First-principles data

clean α-Al2O3(1-102) surface, ordered monolayer of the phosphonic acid C10H6F17O3P (R-PO(OH)2 → RPO3H* + H*, R = 1H,1H,2H,2H-perfluorodecyl, H* on a surface anion) by rev-vdW-DF2 (remark: not checked against measurements; a small difference, which magnifies errors; at one density or more, protons moved, so the layer isn't quite the equation's product) -> energy change per molecule added on taking the packing density from 2.05 to 2.74 per nm² (negative if energy is released) -4.7 eV, energy change per molecule added on taking the packing density from 2.74 to 3.08 per nm² (negative if energy is released) -4.5 eV
bare Ta(110) surface, ordered monolayer of the thiol C6HF5S (R-SH → RS* + ½ H2, R = pentafluorophenyl) by optB88-vdW on rev-vdW-DF2 geometries (remark: not checked against measurements; a small difference, which magnifies errors; at one density or more, a packing with broken molecules is lower, so the layer may not last; at one density or more, a ring has leant over, and binds through its carbons) -> energy change per molecule added on taking the packing density from 3.26 to 3.72 per nm² (negative if energy is released) -1.4 eV
bare rutile TiO2(110), ordered monolayer of the sulfonic acid C12H26O3S (R-SO3H → RSO3* + H*, R = dodecyl, H* on a surface anion) by r2SCAN+rVV10 on rev-vdW-DF2 geometries (remark: not checked against measurements; sensitive to the slab's thickness; a small difference, which magnifies errors; at one density or more, not every molecule is bonded to the surface; at one density or more, protons moved, so the layer isn't quite the equation's product) -> energy change per molecule added on taking the packing density from 3.49 to 5.23 per nm² (negative if energy is released) -1.6 eV
bare Co(0001) surface, ordered monolayer of the carboxylic acid C19H38O2 (R-COOH → RCOO* + ½ H2, R = octadecyl) by optB88-vdW on rev-vdW-DF2 geometries (remark: not checked against measurements; a small difference, which magnifies errors) -> energy change per molecule added on taking the packing density from 3.81 to 4.76 per nm² (negative if energy is released) -3.4 eV, energy change per molecule added on taking the packing density from 4.76 to 5.44 per nm² (negative if energy is released) -3.2 eV
bare WC(0001), ending in W, ordered monolayer of the amine C10H6F17N (R-NH2 → RNH2*, R = 1H,1H,2H,2H-perfluorodecyl) by BEEF-vdW on rev-vdW-DF2 geometries (remark: not checked against measurements; a small difference, which magnifies errors) -> energy change per molecule added on taking the packing density from 2.28 to 2.73 per nm² (negative if energy is released) -1.4 eV, energy change per molecule added on taking the packing density from 2.73 to 3.42 per nm² (negative if energy is released) -2.7 eV
bare NiAl(110), ordered monolayer of the phosphonic acid C6H7O3P (R-PO(OH)2 → RPO3* + H2, R = phenyl) by BEEF-vdW on rev-vdW-DF2 geometries (remark: not checked against measurements; a small difference, which magnifies errors; at one density or more, the molecules pull a cation off the surface, and may etch it) -> energy change per molecule added on taking the packing density from 3.46 to 4.33 per nm² (negative if energy is released) 0.1 eV
bare tetragonal SrTiO3(001), TiO2-ended, ordered monolayer of C6H6O (R-OH → RO* + H*, R = phenyl, H* on a surface anion) by BEEF-vdW on rev-vdW-DF2 geometries (remark: not checked against measurements; a small difference, which magnifies errors) -> energy change per molecule added on taking the packing density from 2.20 to 3.30 per nm² (negative if energy is released) -1.0 eV, energy change per molecule added on taking the packing density from 3.30 to 4.95 per nm² (negative if energy is released) -1.1 eV